Within HSE06, Ag1 O6 V2 (P-1) is found to have a computed electronic band gap of 1.6 eV.
Within derived from Berry phases for the Born charges (r2SCAN+U), β-Mn2V2O7 (C2/m) is found to have a largest principal value of Z*(V) of 6.59 e.
Within r2SCAN+DMFT at 1500 K with a fixed double counting, face-centered cubic Co (double counting: fixed, bands: r2scan, kelvin: 1500) (remark: with mostly assumed scattering) is found to have a κ<sub>e</sub>(1500 K) from paramagnetic DMFT of 79.8 W m⁻¹ K⁻¹.
Within r2SCAN, Cu1 Nb5 Sn3 (P6<sub>3</sub>/mcm) is found to have a computed electronic band gap of 0.0 eV.
Within HSE06 with spin-orbit coupling, Cd1 Mg2 Te5 Zn2 (I-4m2) is found to have a ΔE<sub>g</sub> (smallest vertical gap minus band gap, HSE06 with SOC) of 0.00 eV and a HSE06 band gap reduction due to spin-orbit coupling of 0.29 eV.
Within perturbation theory (r2SCAN+U), Mg2 Ni3 O8 (C2/m) is found to have an ε<sub>inf</sub> specified in the AMSET settings of 7.5.
Within HSEsol, of the electrons alone, at long wavelengths, chalcopyrite AgGaS<sub>2</sub> is found to have a linear birefringence of 0.049 and a RI of 2.434. Experiment gives it a size of the birefringence of 0.053 (single crystal, negative (ne < no)) and a refractive index of 2.32 (chalcopyrite).
Cd2 O1 Te1 (I-42d) was studied in r2SCAN, where its theoretical density equals 6.43 g/cm^3, its formation energy with respect to competing phases equals 125 meV atom⁻¹ and its E<sub>coh</sub> equals 2.60 eV per atom.